DFT results

When intermetallic NiPd2Fe (#123) (under biaxial strain of +2% in the (001) plane) is calculated with GGA-PBEsol, the relative change in the (001) interplanar spacing is -2.536 %.
When ScInGa2Se6 (Imm2) is calculated with HSE, the calculated smallest direct gap is 0.239 eV.
We ran B1WC on sodium niobium sulfide (NaNbS2) (#187) (under biaxial strain of -1% in the (0001) plane) and found that its calculated VBM–CBM gap is 1.2 eV.
We ran r²SCAN on Rb3SbBr6 (Fm-3m) and found that its theoretical density is 3.315 g/cm^3, its mean NN distance is 3.119 Å, its lattice parameter a is 11.98 Å and its average first-shell bond length around the Rb site is 4.032 Å.
We ran PET-MAD-S 1.6+D3(BJ) (machine-learned potential) on CaCd3Se2Te2 (#156) and found that its formation energy per atom is -0.9 eV per atom.
When ZrTiNi2Si2 (P-4m2) is calculated with PBEsol+DMFT, the largest long-lived d-shell local moment in the paramagnetic state is 0.033 μ_B and the max. instantaneous d moment is 1.600 μ_B.
When intermetallic TiOsFeAl (#216) is calculated with OFR2, the net magnetic moment μ is 0.2 μB per atom.
We ran GGA-PBEsol on GdCoAl5 (P4/mmm) and found that its formation energy per atom is -0.5 eV per atom.